DFT results

When Ta at an Pd site in a-Pd₈₀Si₂₀ (mean of the per-site values) is calculated with PBEsol on r²SCAN geometries (remark: not checked against measurements; a learned potential made the glass; sites were chosen for an easy hop of the host's atom), the barrier to hop into a neighbouring Pd vacancy is 0.51 eV.